At the r2SCAN+rVV10 level, the reaction Si-N + H2O → Si-OH + H-N of one molecule with one Si-N bond in hydrogenated amorphous silicon carbonitride (a-SiCN:H, 39 at.% H, Si36N22C28H54 cell) (at one 1.77 Å bond picked as typical, with the attacked Si bonded to 1 N and 3 C, and the leaving N to 3 Si at angles of 113° and 119° to the bond, with the molecule beside it, before it reacts) (remark: the glass is a bond-switching model) shows a Bader charge on the attacked Si atom of 2.87 e, a Bader effective charge of the departing N atom of -2.33 e, a Bader charge on the O atom of the molecule of -1.25 e and a net Bader charge on the transferring H of 0.61 e.